Computed values

dissociation of adsorbed RuCl2(CO)3 into adsorbed RuCl(CO)3 and Cl on Ru(0001) / rev-vdW-DF2 (remark: it probably has a faster way to split; further bonds break past the saddle) / breaking Ru-Cl bond distance at the TS 3.18 Å / ν$_{imag}$ of the transition state (magnitude, slab frozen) 33 cm-1 / net Bader charge on the adsorbate in the activated complex -1.16 e / ΔZPE‡ (forward) 0.00 eV